Simulation summary

| Compound | Symmetry | Method | Theoretical VBM–CBM gap [eV] |
|---|---|---|---|
| ZnAlAsTe | R3m | r2SCAN | 1.58 |